{"compound": "Zr₆TiBi₂", "space_group": "P6̄2m", "method": "DFT-r2SCAN", "plasma frequency [eV]": 1.21, "RMS Fermi velocity [×10⁵ m/s]": 1.77, "bulk resistivity × electron mean free path [×10⁻¹⁶ Ω m²]": 68.5, "lowest plasma frequency ωp [eV]": 1.16, "largest principal value of ωp [eV]": 1.31, "ρλ along the most favorable axis [×10⁻¹⁶ Ω m²]": 58.8}
{"compound": "MgGa2Al2", "space_group": "I4/mmm", "method": "DFT-r2SCAN", "plasma frequency [eV]": 6.39, "RMS Fermi velocity [×10⁵ m/s]": 10.1, "bulk resistivity × electron mean free path [×10⁻¹⁶ Ω m²]": 12.9, "lowest plasma frequency ωp [eV]": 4.84, "largest principal value of ωp [eV]": 7.04, "ρλ along the most favorable axis [×10⁻¹⁶ Ω m²]": 10.8}
{"compound": "YPt₂GaGe", "space_group": "P4/nmm", "method": "DFT-r2SCAN", "plasma frequency [eV]": 4.26, "RMS Fermi velocity [×10⁵ m/s]": 5.34, "bulk resistivity × electron mean free path [×10⁻¹⁶ Ω m²]": 15.5, "lowest plasma frequency ωp [eV]": 1.77, "largest principal value of ωp [eV]": 5.07, "ρλ along the most favorable axis [×10⁻¹⁶ Ω m²]": 11.0}
{"compound": "Zr₆ZnSn", "space_group": "Pm3̄", "method": "DFT-r2SCAN", "plasma frequency [eV]": 3.37, "RMS Fermi velocity [×10⁵ m/s]": 3.04, "bulk resistivity × electron mean free path [×10⁻¹⁶ Ω m²]": 14.6}
{"compound": "Ba₂Pt₄Ga₃Ge", "space_group": "P4̄m2", "method": "DFT-r2SCAN", "plasma frequency [eV]": 4.16, "RMS Fermi velocity [×10⁵ m/s]": 5.09, "bulk resistivity × electron mean free path [×10⁻¹⁶ Ω m²]": 15.9, "lowest plasma frequency ωp [eV]": 2.05, "largest principal value of ωp [eV]": 4.88, "ρλ along the most favorable axis [×10⁻¹⁶ Ω m²]": 11.7}
{"compound": "BaCuZn₄", "space_group": "C2/m", "method": "DFT-r2SCAN", "plasma frequency [eV]": 3.93, "RMS Fermi velocity [×10⁵ m/s]": 5.26, "bulk resistivity × electron mean free path [×10⁻¹⁶ Ω m²]": 17.9, "lowest plasma frequency ωp [eV]": 2.21, "largest principal value of ωp [eV]": 4.60, "ρλ along the most favorable axis [×10⁻¹⁶ Ω m²]": 13.4}
{"compound": "Sr₂NiP₂", "space_group": "C2/m", "method": "DFT-r2SCAN", "plasma frequency [eV]": 2.27, "RMS Fermi velocity [×10⁵ m/s]": 3.30, "bulk resistivity × electron mean free path [×10⁻¹⁶ Ω m²]": 35.3, "lowest plasma frequency ωp [eV]": 0.74, "largest principal value of ωp [eV]": 3.59, "ρλ along the most favorable axis [×10⁻¹⁶ Ω m²]": 16.1}
{"compound": "ZrAuZn", "space_group": "P-62m", "method": "DFT-r2SCAN", "plasma frequency [eV]": 2.75, "RMS Fermi velocity [×10⁵ m/s]": 3.99, "bulk resistivity × electron mean free path [×10⁻¹⁶ Ω m²]": 26.7, "lowest plasma frequency ωp [eV]": 0.84, "largest principal value of ωp [eV]": 4.61, "ρλ along the most favorable axis [×10⁻¹⁶ Ω m²]": 9.77}
{"compound": "Ba₃Sn₁₃", "space_group": "Amm2", "method": "DFT-r2SCAN", "plasma frequency [eV]": 4.17, "RMS Fermi velocity [×10⁵ m/s]": 6.77, "bulk resistivity × electron mean free path [×10⁻¹⁶ Ω m²]": 22.0, "lowest plasma frequency ωp [eV]": 2.00, "largest principal value of ωp [eV]": 6.36, "ρλ along the most favorable axis [×10⁻¹⁶ Ω m²]": 10.8}
{"compound": "CuTaVS₄", "space_group": "Imma", "method": "DFT-r2SCAN", "plasma frequency [eV]": 1.55, "RMS Fermi velocity [×10⁵ m/s]": 2.20, "bulk resistivity × electron mean free path [×10⁻¹⁶ Ω m²]": 50.2, "lowest plasma frequency ωp [eV]": 0.96, "largest principal value of ωp [eV]": 1.92, "ρλ along the most favorable axis [×10⁻¹⁶ Ω m²]": 36.5}
{"compound": "SrPd₇Sb₂P₂", "space_group": "C2/m", "method": "DFT-r2SCAN", "plasma frequency [eV]": 4.30, "RMS Fermi velocity [×10⁵ m/s]": 5.57, "bulk resistivity × electron mean free path [×10⁻¹⁶ Ω m²]": 15.3, "lowest plasma frequency ωp [eV]": 3.24, "largest principal value of ωp [eV]": 4.74, "ρλ along the most favorable axis [×10⁻¹⁶ Ω m²]": 12.5}
{"compound": "Y3Ni7Rh2", "space_group": "R-3m", "method": "DFT-r2SCAN", "plasma frequency [eV]": 2.74, "RMS Fermi velocity [×10⁵ m/s]": 2.06, "bulk resistivity × electron mean free path [×10⁻¹⁶ Ω m²]": 16.2, "lowest plasma frequency ωp [eV]": 2.62, "largest principal value of ωp [eV]": 2.80, "ρλ along the most favorable axis [×10⁻¹⁶ Ω m²]": 15.8}
{"compound": "ZrMn2", "space_group": "P63/mmc", "method": "DFT-r2SCAN", "plasma frequency [eV]": 1.78, "RMS Fermi velocity [×10⁵ m/s]": 2.11, "bulk resistivity × electron mean free path [×10⁻¹⁶ Ω m²]": 35.1, "lowest plasma frequency ωp [eV]": 1.66, "largest principal value of ωp [eV]": 1.99, "ρλ along the most favorable axis [×10⁻¹⁶ Ω m²]": 29.0}
{"compound": "Ag₃Ga₂Sn₂", "space_group": "P1̄", "method": "DFT-r2SCAN", "plasma frequency [eV]": 6.50, "RMS Fermi velocity [×10⁵ m/s]": 10.1, "bulk resistivity × electron mean free path [×10⁻¹⁶ Ω m²]": 12.4, "lowest plasma frequency ωp [eV]": 5.05, "largest principal value of ωp [eV]": 7.33, "ρλ along the most favorable axis [×10⁻¹⁶ Ω m²]": 10.4}
{"compound": "Sc₂NiAs₂", "space_group": "P6₃/mmc", "method": "DFT-r2SCAN", "plasma frequency [eV]": 2.06, "RMS Fermi velocity [×10⁵ m/s]": 3.39, "bulk resistivity × electron mean free path [×10⁻¹⁶ Ω m²]": 43.3, "lowest plasma frequency ωp [eV]": 1.65, "largest principal value of ωp [eV]": 2.23, "ρλ along the most favorable axis [×10⁻¹⁶ Ω m²]": 39.4}
{"compound": "BaPt₃Al₅", "space_group": "Cmcm", "method": "DFT-r2SCAN", "plasma frequency [eV]": 4.27, "RMS Fermi velocity [×10⁵ m/s]": 6.16, "bulk resistivity × electron mean free path [×10⁻¹⁶ Ω m²]": 18.2, "lowest plasma frequency ωp [eV]": 2.23, "largest principal value of ωp [eV]": 5.80, "ρλ along the most favorable axis [×10⁻¹⁶ Ω m²]": 10.6}
{"compound": "MgTiPdPt", "space_group": "F4̄3m", "method": "DFT-r2SCAN", "plasma frequency [eV]": 4.56, "RMS Fermi velocity [×10⁵ m/s]": 4.15, "bulk resistivity × electron mean free path [×10⁻¹⁶ Ω m²]": 10.0}
{"compound": "RbAgHfTeSeS", "space_group": "P2₁/m", "method": "r2SCAN+rVV10", "plasma frequency [eV]": 0.42, "RMS Fermi velocity [×10⁵ m/s]": 1.87, "bulk resistivity × electron mean free path [×10⁻¹⁶ Ω m²]": 572, "lowest plasma frequency ωp [eV]": 0.17, "largest principal value of ωp [eV]": 0.65, "ρλ along the most favorable axis [×10⁻¹⁶ Ω m²]": 263}
{"compound": "HfZrTiNi₂Pd₂As₄", "space_group": "Pm", "method": "DFT-r2SCAN", "plasma frequency [eV]": 0.90, "RMS Fermi velocity [×10⁵ m/s]": 2.18, "bulk resistivity × electron mean free path [×10⁻¹⁶ Ω m²]": 141, "lowest plasma frequency ωp [eV]": 0.68, "largest principal value of ωp [eV]": 1.02, "ρλ along the most favorable axis [×10⁻¹⁶ Ω m²]": 105}
{"compound": "Ni₅Cu₂Ga₂", "space_group": "C2/m", "method": "DFT-r2SCAN", "plasma frequency [eV]": 4.39, "RMS Fermi velocity [×10⁵ m/s]": 3.62, "bulk resistivity × electron mean free path [×10⁻¹⁶ Ω m²]": 10.1, "lowest plasma frequency ωp [eV]": 3.69, "largest principal value of ωp [eV]": 4.92, "ρλ along the most favorable axis [×10⁻¹⁶ Ω m²]": 8.84}
{"compound": "La₆PdSn₂", "space_group": "P6̄2m", "method": "DFT-r2SCAN", "plasma frequency [eV]": 1.36, "RMS Fermi velocity [×10⁵ m/s]": 1.60, "bulk resistivity × electron mean free path [×10⁻¹⁶ Ω m²]": 47.0, "lowest plasma frequency ωp [eV]": 1.12, "largest principal value of ωp [eV]": 1.74, "ρλ along the most favorable axis [×10⁻¹⁶ Ω m²]": 31.1}
{"compound": "Pd3PtSe4", "space_group": "P42/m", "method": "DFT-r2SCAN", "plasma frequency [eV]": 0.43, "RMS Fermi velocity [×10⁵ m/s]": 2.03, "bulk resistivity × electron mean free path [×10⁻¹⁶ Ω m²]": 685, "lowest plasma frequency ωp [eV]": 0.42, "largest principal value of ωp [eV]": 0.44, "ρλ along the most favorable axis [×10⁻¹⁶ Ω m²]": 679}
{"compound": "InGa₄Bi", "space_group": "F4̄3m", "method": "DFT-r2SCAN", "plasma frequency [eV]": 9.57, "RMS Fermi velocity [×10⁵ m/s]": 13.0, "bulk resistivity × electron mean free path [×10⁻¹⁶ Ω m²]": 7.18}
{"compound": "Zr₂PTe", "space_group": "R3m", "method": "DFT-r2SCAN", "plasma frequency [eV]": 4.53, "RMS Fermi velocity [×10⁵ m/s]": 5.73, "bulk resistivity × electron mean free path [×10⁻¹⁶ Ω m²]": 14.1, "lowest plasma frequency ωp [eV]": 4.51, "largest principal value of ωp [eV]": 4.57, "ρλ along the most favorable axis [×10⁻¹⁶ Ω m²]": 13.3}
{"compound": "Pd₂Cu₂As", "space_group": "C2/c", "method": "DFT-r2SCAN", "plasma frequency [eV]": 4.47, "RMS Fermi velocity [×10⁵ m/s]": 5.66, "bulk resistivity × electron mean free path [×10⁻¹⁶ Ω m²]": 14.7, "lowest plasma frequency ωp [eV]": 3.68, "largest principal value of ωp [eV]": 4.98, "ρλ along the most favorable axis [×10⁻¹⁶ Ω m²]": 12.3}
{"compound": "Sr₂Au₃Zn₂", "space_group": "Cmcm", "method": "DFT-r2SCAN", "plasma frequency [eV]": 3.84, "RMS Fermi velocity [×10⁵ m/s]": 5.86, "bulk resistivity × electron mean free path [×10⁻¹⁶ Ω m²]": 20.7, "lowest plasma frequency ωp [eV]": 3.78, "largest principal value of ωp [eV]": 3.93, "ρλ along the most favorable axis [×10⁻¹⁶ Ω m²]": 19.7}
{"compound": "Er₄YAl₁₅", "space_group": "R3̄m", "method": "DFT-r2SCAN", "plasma frequency [eV]": 3.94, "RMS Fermi velocity [×10⁵ m/s]": 6.48, "bulk resistivity × electron mean free path [×10⁻¹⁶ Ω m²]": 22.0, "lowest plasma frequency ωp [eV]": 3.84, "largest principal value of ωp [eV]": 4.12, "ρλ along the most favorable axis [×10⁻¹⁶ Ω m²]": 20.6}
{"compound": "Y₄ZrPd₁₅", "space_group": "P4/mmm", "method": "DFT-r2SCAN", "plasma frequency [eV]": 4.08, "RMS Fermi velocity [×10⁵ m/s]": 6.48, "bulk resistivity × electron mean free path [×10⁻¹⁶ Ω m²]": 20.5, "lowest plasma frequency ωp [eV]": 4.05, "largest principal value of ωp [eV]": 4.12, "ρλ along the most favorable axis [×10⁻¹⁶ Ω m²]": 19.6}
{"compound": "TiCuAuGa", "space_group": "F4̄3m", "method": "DFT-r2SCAN", "plasma frequency [eV]": 4.29, "RMS Fermi velocity [×10⁵ m/s]": 4.74, "bulk resistivity × electron mean free path [×10⁻¹⁶ Ω m²]": 13.8}
{"compound": "Ti4CoGa", "space_group": "P4/mcc", "method": "DFT-r2SCAN", "plasma frequency [eV]": 1.80, "RMS Fermi velocity [×10⁵ m/s]": 1.28, "bulk resistivity × electron mean free path [×10⁻¹⁶ Ω m²]": 22.1, "lowest plasma frequency ωp [eV]": 1.78, "largest principal value of ωp [eV]": 1.83, "ρλ along the most favorable axis [×10⁻¹⁶ Ω m²]": 21.3}
{"compound": "Sc₃Ni₂Ag", "space_group": "P4/mmm", "method": "DFT-r2SCAN", "plasma frequency [eV]": 5.29, "RMS Fermi velocity [×10⁵ m/s]": 5.18, "bulk resistivity × electron mean free path [×10⁻¹⁶ Ω m²]": 9.51, "lowest plasma frequency ωp [eV]": 4.40, "largest principal value of ωp [eV]": 5.69, "ρλ along the most favorable axis [×10⁻¹⁶ Ω m²]": 8.54}
{"compound": "ZnP₃", "space_group": "Pmmn", "method": "DFT-r2SCAN", "plasma frequency [eV]": 4.46, "RMS Fermi velocity [×10⁵ m/s]": 13.8, "bulk resistivity × electron mean free path [×10⁻¹⁶ Ω m²]": 34.1, "lowest plasma frequency ωp [eV]": 0.38, "largest principal value of ωp [eV]": 7.70, "ρλ along the most favorable axis [×10⁻¹⁶ Ω m²]": 11.4}